Crystal & Space group & Method & Result \\
\hline
Ga$_7$NP$_6$ & I$\bar{4}$m2 & evGW0@r2SCAN & calculated band-gap energy 1.74 eV \\
Ag$_2$CaSe$_2$ & P$\bar{3}$m1 & r²SCAN & mass density 5.934 g/cc; nearest-neighbor distance averaged over all atoms 2.794 Å; unit-cell parameter a 4.333 Å; unit-cell edge length c 7.120 Å; average distance from the Ca site to its 6 nearest neighbors 2.973 Å \\